| Compound | Space group | Case | Functional | Result | measured |
|---|---|---|---|---|---|
| Sr3H2Br4 | P21/m | no spin | PBE | volumetric mass density 4.04 g cm⁻³; cohesive energy of the solid 3.29 eV per atom | - |
| Hf2ZrB6 | P63/mmc | - | r2SCAN | volumetric mass density 9.45 g cm⁻³; energy relative to competing phases 1 meV atom⁻¹; cohesive energy of the solid 7.24 eV per atom; density of states at the Fermi energy 0.08 per eV per atom | - |
| MnYCsSe3 | Cmcm | - | r²SCAN+rVV10 | volumetric mass density 4.71 g cm⁻³; energy relative to competing phases -8 meV atom⁻¹; cohesive energy of the solid 4.48 eV per atom | - |
| cesium nonachlorodibismuthate | R3m | - | r²SCAN+rVV10 | volumetric mass density 4.18 g cm⁻³; energy relative to competing phases 7 meV atom⁻¹; cohesive energy of the solid 3.16 eV per atom | Cs3Bi2Cl9 (Pnma): density 3.848 g/cm³ (298 K) |
| Sc(OH)2Br | C2/m | - | r2SCAN | volumetric mass density 2.93 g cm⁻³; energy relative to competing phases 20 meV atom⁻¹; cohesive energy of the solid 4.67 eV per atom | - |
| MnNiMgO4 | P4122 | - | r²SCAN+U | volumetric mass density 4.69 g cm⁻³; energy relative to competing phases -5 meV atom⁻¹ | - |
| double perovskite RuLuBa2O6 | - | - | r2SCAN | volumetric mass density 7.56 g cm⁻³; energy relative to competing phases -78 meV atom⁻¹; cohesive energy of the solid 5.94 eV per atom | - |
| GdRbS2 | R-3m | - | PBE | volumetric mass density 4.49 g cm⁻³; energy relative to competing phases -171 meV atom⁻¹; cohesive energy of the solid 4.51 eV per atom | - |